Q: What does optB88-vdW//r2SCAN+rVV10 give for the reaction [C6H6N]* + MoCl5 → Cl* + [C6H6N]MoCl4 at a full inhibitor layer of aniline (bound by aniline + OH* → C6H6N* + H2O; 3.3 per nm²) on hydroxylated hexagonal La2O3(0001), with 10.0 OH per nm² (1.20 nm² cell) (remark: not checked against measurements; from a constrained structure, not a true saddle; the adsorbed precursor is ionized, so this holds only at about one per cell; the constraint may raise the top; the slab has a lower form; the surface has many forms, and lower ones may exist)?
A: The activation barrier (from the adsorbed state) is 0.34 eV.

Task: estimate the r2SCAN+rVV10 result for the reaction RuO4 → RuO4* (between the inhibitors) at a full inhibitor layer of thiophene (bound by thiophene → C4H3S* + ½ H2; 4.7 per nm²) on clean copper (111) surface (in-plane cell area 1.48 nm²) (remark: not checked against measurements; the inhibitors move aside, over an unknown barrier).
Answer: reaction energy (from the separated reactants to the adsorbed products) -2.49 eV

Task: estimate the transition-state theory on ωB97M-V//r2SCAN+rVV10 result for the reaction O-H* + Cu(hfac)2 → O-Cu(hfac)* + Hhfac (Cu(hfac)2 = bis(hexafluoroacetylacetonato)copper) at a full inhibitor layer of (dimethylamino)trimethylsilane (bound by SiMe3(NMe2) + H* → SiC3H9* + C2H7N; 2.8 per nm²), less one molecule per cell, on amorphous SiO2 with 4.1 OH per nm² (1.45 nm² cell, gas at 10 Pa) (remark: not checked against measurements; one patch of a glass that a learned potential made; the slab has a lower form; with estimated vibrations).
Answer: Arrhenius activation energy of desorption of the gaseous product (250 °C) 0.67 eV and log10 of the rate constant of desorption of the gaseous product in s⁻¹ (250 °C) 11.9

Task: estimate the ωB97M-V//r2SCAN+rVV10 result for the reaction N-H* + Ru(C6H6)(chd) → N-Ru(chd)(C6H6·H)* (Ru(C6H6)(chd) = (benzene)(1,3-cyclohexadiene)ruthenium) on beta-Si3N4 (0001) with 6.0 OH and 6.0 NH groups per nm² (in-plane cell area 1.50 nm²) (remark: not checked against measurements; other bonds change too; the path runs on past a lower product; the slab has a lower form).
Answer: reaction energy (from the separated reactants to the adsorbed products) 2.32 eV